First-principles data

monoclinic WYN3(110) (space group C2/c) by r2SCAN → surface formation energy 1.10 J/m^2
tetragonal ordered Ta2Se0.5S0.5(001) (space group P4mm) by optB88-vdW → surface formation energy 0.28 J/m^2